Simulation summary

[PBEsol (partly with r2SCAN force constants) + T-matrix and Boltzmann transport] ZB InP, Bi_{In} defect, charge state q = 0 (remark: the same calculation in r2SCAN missed its lab check; from a small supercell, whose images affect the defect strongly): threshold defect concentration (lowering the lattice thermal conductivity at 300 K by 10%) = 8.4e+17 cm⁻³, threshold defect concentration (lowering the lattice thermal conductivity at 300 K by 50%) = 2.5e+19 cm⁻³
[HSE06 (partly with r2SCAN force constants) + T-matrix and Boltzmann transport] diamond cubic Si (space group Fd-3m), Gd on Si's site, charge +1, Gd relaxed off the site, no free-carrier scattering (remark: the same calculation in r2SCAN missed its lab check on dopants that give free carriers; from a small supercell, whose images affect the defect strongly): threshold defect concentration (lowering the lattice thermal conductivity at 300 K by 10%) = 1e+18 cm⁻³, threshold defect concentration (lowering the lattice thermal conductivity at 300 K by 50%) = 2.3e+19 cm⁻³
[HSE06 (partly with r2SCAN force constants) + T-matrix and Boltzmann transport] zinc-blende BAs, Na_{i} defect, q = +1, without phonon-carrier scattering (remark: the same calculation in r2SCAN missed its lab check on dopants that give free carriers): threshold defect concentration (lowering the lattice thermal conductivity at 300 K by 10%) = 4.3e+17 cm⁻³, threshold defect concentration (lowering the lattice thermal conductivity at 300 K by 50%) = 4.8e+18 cm⁻³
[PBEsol (partly with r2SCAN force constants) + T-matrix and Boltzmann transport] 4H-SiC, Sb_{C} defect, 4H structure, hexagonal C lattice site, charge-neutral, spin moment 1 μB, orientation-averaged (remark: the same calculation in r2SCAN missed its lab check; leaves out scattering by the defect's spin or reorientation; from a small supercell, whose images affect the defect strongly; sensitive to a small gap between the defect's levels): threshold defect concentration (lowering the lattice thermal conductivity at 300 K by 10%) = 1.1e+18 cm⁻³, threshold defect concentration (lowering the lattice thermal conductivity at 300 K by 50%) = 2.8e+19 cm⁻³
[HSE06 (partly with r2SCAN force constants) + T-matrix and Boltzmann transport] monoclinic HfO2, H_{O} defect, 3-fold O site, q = -1, H relaxed off-site, no phonon-carrier scattering, isotropic average (remark: the same calculation in r2SCAN missed its lab check on dopants that give free carriers; the defect's scattering is probably a little low; the change in the bonds probably reaches beyond the atoms calculated; the host's anharmonic force constants fit less well than usual; rough, as an atom is too loosely held to be harmonic): threshold defect concentration (lowering the lattice thermal conductivity at 300 K by 10%) = 2.6e+19 cm⁻³, threshold defect concentration (lowering the lattice thermal conductivity at 300 K by 50%) = 4.8e+20 cm⁻³
[r2SCAN + T-matrix and Boltzmann transport] diamond-cubic Ge (space group Fd-3m), Rh on Ge's site, charge -1, no free-carrier scattering (remark: this method missed its lab check on dopants that give free carriers; rough, as its electronic state depends on the k-points): threshold defect concentration (lowering the lattice thermal conductivity at 300 K by 10%) = 1.4e+18 cm⁻³, threshold defect concentration (lowering the lattice thermal conductivity at 300 K by 50%) = 4.7e+19 cm⁻³
[HSE06 (partly with r2SCAN force constants) + T-matrix and Boltzmann transport] wurtzite GaN (space group P63mc), Si on Ga's site, charge +1, no free-carrier scattering, averaged over directions (remark: the same calculation in r2SCAN missed its lab check on dopants that give free carriers; the defect's scattering is probably a little low): threshold defect concentration (lowering the lattice thermal conductivity at 300 K by 10%) = 1.6e+19 cm⁻³, threshold defect concentration (lowering the lattice thermal conductivity at 300 K by 50%) = 3.6e+20 cm⁻³
[HSE06 (partly with r2SCAN force constants) + T-matrix and Boltzmann transport] beta-Ga2O3 (space group C2/m), Sc on Ga's site, octahedral Ga site, neutral, averaged over directions (remark: the same calculation in r2SCAN missed its lab check): threshold defect concentration (lowering the lattice thermal conductivity at 300 K by 10%) = 4.6e+20 cm⁻³
[HSE06 (partly with r2SCAN force constants) + T-matrix and Boltzmann transport] zinc-blende GaP, As_{P} defect, charge state q = 0 (remark: the same calculation in r2SCAN missed its lab check): threshold defect concentration (lowering the lattice thermal conductivity at 300 K by 10%) = 1.3e+19 cm⁻³, threshold defect concentration (lowering the lattice thermal conductivity at 300 K by 50%) = 2.2e+20 cm⁻³
[HSE06 (partly with r2SCAN force constants) + T-matrix and Boltzmann transport] wurtzite BeO (space group P63mc), S on O's site, neutral, averaged over directions (remark: the same calculation in r2SCAN missed its lab check): threshold defect concentration (lowering the lattice thermal conductivity at 300 K by 10%) = 1.2e+19 cm⁻³, threshold defect concentration (lowering the lattice thermal conductivity at 300 K by 50%) = 1.6e+20 cm⁻³
[r2SCAN + T-matrix and Boltzmann transport] beta-Si3N4, Zn_{Si} defect, direction-averaged, defect charge -2, carrier-phonon scattering not included (remark: this method missed its lab check on dopants that give free carriers; the defect's scattering is probably a little low; may not be converged in the phonon mesh; this method makes the pure crystal's conductivity far too high; a defect's relative effect may be much too large): threshold defect concentration (lowering the lattice thermal conductivity at 300 K by 10%) = 3.1e+18 cm⁻³, threshold defect concentration (lowering the lattice thermal conductivity at 300 K by 50%) = 4.8e+19 cm⁻³
[r2SCAN + T-matrix and Boltzmann transport] C (space group Fd-3m), Cd on C's site, charge -2, no free-carrier scattering (remark: this method missed its lab check on dopants that give free carriers): threshold defect concentration (lowering the lattice thermal conductivity at 300 K by 10%) = 1.2e+18 cm⁻³, threshold defect concentration (lowering the lattice thermal conductivity at 300 K by 50%) = 1.7e+19 cm⁻³